Compound  Space group  System  Method  Result  experimental value
FeRh10B3  Fm-3m  double counting: fixed, kelvin: 600  r²SCAN+DMFT at 600 K with a fixed double counting, paramagnetic  paramagnetic DMFT band gap 0.0 eV; largest dynamically screened local magnetic moment along a single axis in the paramagnetic phase (DMFT) 2.96 Bohr magnetons; maximum root-mean-square z component of the instantaneous local moment in DMFT 3.11 Bohr magnetons  -
Nb₃P  I4̄, No. 82  -  r²SCAN+DMFT at 600 K with a fixed double counting, paramagnetic  paramagnetic DMFT band gap 0.0 eV; m*/m_band (DMFT) 1.09; DMFT-calculated electronic heat capacity coefficient per f.u. 6.6 mJ/(mol K²); maximum root-mean-square z component of the instantaneous local moment in DMFT 1.72 Bohr magnetons; largest dynamically screened local magnetic moment along a single axis in the paramagnetic phase (DMFT) 0.08 Bohr magnetons  Nb3P (Ti3P type (tP32), P42/n): band gap = 0 eV (a metal, no gap)